Simulation summary

When BeTe in F-43m (non-spin-polarized) is calculated with r2SCAN+rVV10, the volume is 22.4 Å³ per atom.
We ran r²SCAN on the (0001) surface of Ca2Co2Br in P63/mmc and found that its work function is 3.81 eV.
We ran r2SCAN, against HSE06's band edges on the Cu interstitial in ordered Ga0.25Al1.75O3 in R-3 and found that its defect's donor level, below the conduction-band bottom is 0.98 eV, its defect's deepest level, from the nearer band edge is 2.96 eV and its defect's acceptor level, above the valence-band top is 6.49 eV.
When V6CoIr in Pm-3 is calculated with r²SCAN, the bulk modulus is 233 GPa.